Crystal & Space group & Theory & Computed band gap [eV] \\
\hline
BeAl$_2$SiN$_4$ & I-4 & HSE06+D3 & 4.7 \\